PBE0-D3(BJ)//ωB97X-D3(BJ) predicts that gaseous GeO(OH) (name: hydroxooxogermanium) (remark: not checked against measurements) has a vertical ionization potential of 10.50 eV, an adiabatic ionisation energy of 9.42 eV, a vertical electron affinity (VEA) of 2.60 eV, an EA_ad of 2.81 eV and a vertical detachment energy of the anion of 2.96 eV.
B2GP-PLYP-D3(BJ)//ωB97X-D3(BJ) predicts that gaseous FeCpCl(CO)2 (name: dicarbonylchloro(cyclopentadienyl)iron) (remark: not checked against measurements) has a vertical ionization potential of 7.82 eV and an adiabatic ionisation energy of 7.66 eV.
CCSD(T)//ωB97X-D3(BJ) predicts that gaseous NbO(OH)2 (name: dihydroxooxoniobium) (remark: not checked against measurements) has a vertical ionization potential of 7.94 eV, an adiabatic ionisation energy of 7.65 eV, a vertical electron affinity (VEA) of 0.87 eV, an EA_ad of 1.06 eV and a vertical detachment energy of the anion of 1.11 eV.
CCSD(T)//ωB97X-D3(BJ) predicts that gaseous ZnCl(NMe2) (name: chloro(dimethylamido)zinc) (remark: not checked against measurements) has a vertical ionization potential of 8.18 eV, an adiabatic ionisation energy of 8.00 eV, an EA_ad of 0.51 eV and a vertical detachment energy of the anion of 1.82 eV.
r2SCAN-D4//ωB97X-D3(BJ) predicts that gaseous CCl2I2 (name: dichlorodiiodomethane) (remark: this method's mean absolute error is over its lab check's limit) has a vertical ionization potential of 8.99 eV.
CCSD(T)//ωB97X-D3(BJ) predicts that gaseous SbHBr2 (name: dibromohydridoantimony) (remark: not checked against measurements) has a vertical ionization potential of 9.74 eV, an adiabatic IE with rearrangement upon ionization of 9.07 eV, a vertical electron affinity (VEA) of 0.45 eV, an EA_ad of 1.95 eV and a vertical detachment energy of the anion of 3.55 eV.
PBE0-D3(BJ)//ωB97X-D3(BJ) gives gaseous Si(iBu)F3 (name: trifluoro(isobutyl)silane) (remark: not checked against measurements) a vertical ionization potential of 11.20 eV and an adiabatic ionisation energy of 10.15 eV.
ωB97M-V//ωB97X-D3(BJ) gives gaseous CoOI (name: iodooxocobalt) (remark: not checked against measurements; includes a large, rough spin-orbit shift; spin-contaminated) a vertical ionization potential of 9.65 eV.
CCSD(T)//ωB97X-D3(BJ) gives gaseous GaMe(SMe) (name: (methanethiolato)(methyl)gallium) (remark: not checked against measurements) a vertical ionization potential of 7.35 eV, an adiabatic ionisation energy of 6.42 eV, a vertical electron affinity (VEA) of 1.20 eV, an EA_ad of 1.68 eV and a vertical detachment energy of the anion of 2.02 eV.
B2GP-PLYP-D3(BJ)//ωB97X-D3(BJ) gives gaseous NiF (name: nickel monofluoride) (remark: not checked against measurements) a vertical ionization potential of 9.74 eV and an adiabatic ionisation energy of 9.61 eV.
CCSD(T)//ωB97X-D3(BJ) predicts that gaseous SnMe3I (name: iodotrimethyltin) (remark: not checked against measurements) has a vertical ionization potential of 8.99 eV, an adiabatic ionisation energy of 8.65 eV and an EA_ad of 0.50 eV.
r2SCAN-D4//ωB97X-D3(BJ) predicts that gaseous Pt(C2H4)(CO)3 (name: tricarbonyl(ethylene)platinum) (remark: not checked against measurements) has a vertical ionization potential of 8.58 eV, an adiabatic ionisation energy of 7.83 eV, an adiabatic electron affinity (optimised anion fragmented but still loosely held together) of 1.34 eV and an anion VDE (anion is a weakly bound complex of fragments) of 1.70 eV.
r2SCAN-D4//ωB97X-D3(BJ) predicts that gaseous Te(NMe2)2 (name: bis(dimethylamido)tellurium) (remark: not checked against measurements; an electronic state is unsure) has a vertical ionization potential of 7.45 eV.
B2GP-PLYP-D3(BJ)//ωB97X-D3(BJ) gives gaseous CoCp(CNMe) (name: (cyclopentadienyl)(methyl isocyanide)cobalt) a vertical ionization potential of 6.71 eV.
ωB97M-V//ωB97X-D3(BJ) gives gaseous TaCl2Br2 (name: dibromodichlorotantalum) (remark: not checked against measurements) a vertical ionization potential of 7.55 eV, an adiabatic ionisation energy of 7.15 eV, a vertical electron affinity (VEA) of 1.78 eV, an EA_ad of 2.08 eV and a vertical detachment energy of the anion of 2.43 eV.
PBE0-D3(BJ)//ωB97X-D3(BJ) predicts that gaseous MoI5 (name: molybdenum pentaiodide) (remark: not checked against measurements) has a vertical ionization potential of 7.88 eV and an EA_ad of 4.07 eV.
CCSD(T)//ωB97X-D3(BJ) predicts that gaseous AuH (name: gold monohydride) (remark: not checked against measurements) has a vertical ionization potential of 10.17 eV, an adiabatic ionisation energy of 10.17 eV, a vertical electron affinity (VEA) of 0.64 eV, an EA_ad of 0.70 eV and a vertical detachment energy of the anion of 0.79 eV.
PBE0-D3(BJ)//ωB97X-D3(BJ) gives gaseous Se(iPr) (name: isopropylselenium) (remark: not checked against measurements) a vertical ionization potential of 8.52 eV, an adiabatic ionisation energy of 8.46 eV, a vertical electron affinity (VEA) of 1.72 eV, an EA_ad of 1.79 eV and a vertical detachment energy of the anion of 1.81 eV.
B2GP-PLYP-D3(BJ)//ωB97X-D3(BJ) gives gaseous TiCl4(NMe3) (name: tetrachloro(trimethylamine)titanium) (remark: not checked against measurements) a vertical ionization potential of 10.30 eV, an IP_ad (cation is a complex of weakly interacting fragments) of 8.18 eV, a vertical electron affinity (VEA) of 1.87 eV, an EA_ad of 2.39 eV and a vertical detachment energy of the anion of 2.73 eV.
PBE0-D3(BJ)//ωB97X-D3(BJ) predicts that gaseous W(CO)(NO) (name: carbonyl(nitrosyl)tungsten) (remark: not checked against measurements) has a vertical ionization potential of 7.52 eV, a vertical electron affinity (VEA) of 1.70 eV, an EA_ad of 1.75 eV and a vertical detachment energy of the anion of 1.79 eV.
ωB97M-V//ωB97X-D3(BJ) gives gaseous MoH6 (name: molybdenum hexahydride) (remark: not checked against measurements) a vertical ionization potential of 10.63 eV, an adiabatic IE with rearrangement upon ionization of 7.38 eV, a vertical electron affinity (VEA) of 0.75 eV, an EA_ad of 1.54 eV and a vertical detachment energy of the anion of 2.60 eV.
PBE0-D3(BJ)//ωB97X-D3(BJ) predicts that gaseous HfI(NMe2) (name: (dimethylamido)iodohafnium) (remark: not checked against measurements) has a vertical ionization potential of 6.60 eV, an adiabatic ionisation energy of 6.33 eV and an EA_ad of 0.77 eV.
ωB97M-V//ωB97X-D3(BJ) gives gaseous POCl2 (name: dichlorooxophosphorus) (remark: not checked against measurements) a vertical ionization potential of 10.04 eV, an adiabatic ionisation energy of 8.83 eV, a vertical electron affinity (VEA) of 2.67 eV, an EA_ad of 3.72 eV and a vertical detachment energy of the anion of 4.38 eV.
B2GP-PLYP-D3(BJ)//ωB97X-D3(BJ) gives gaseous AlMe2(SH) (name: dimethyl(sulfanyl)aluminium) (remark: not checked against measurements) a vertical ionization potential of 9.75 eV, an adiabatic ionisation energy of 9.17 eV, an EA_ad of 0.14 eV and a vertical detachment energy of the anion of 1.02 eV.